{"formula": "Cd₃K₃Na₃PbS₁₂Sn₂", "sg": "C2", "xc": "MS2", "remark": "doubtful: it includes the strain energy of another functional's geometry", "KNaCdSnS₄–KNaCdPbS₄ mixing energy (I4̄ endmembers as reference) [meV per atom]": 0.099}
{"formula": "Cd₃K₃Na₃Pb₂S₁₂Sn", "sg": "C2", "xc": "TPSSh", "remark": "doubtful: it includes the strain energy of another functional's geometry", "KNaCdSnS₄–KNaCdPbS₄ mixing energy (I4̄ endmembers as reference) [meV per atom]": 0.135}